First-principles data

With r2SCAN ΔSCF on HSE06 geometries, we obtain for the mean line of the regular Si atoms inside the amorphous SiO2 in a stack of SiO2 on Si(111) (model 2) (remark: one small model of the interface; the frozen core made Si's shifts 12% too large in test molecules; includes this model's interface dipole) a ΔE_B(Si 2p) referenced to the average line position inside the silicon of 4.13 eV.